DFT results

We ran DFT-PBEsol on AlBSb2 (R3m) (at 3 GPa) and found that its mean atomic volume is 22 Å³ per atom.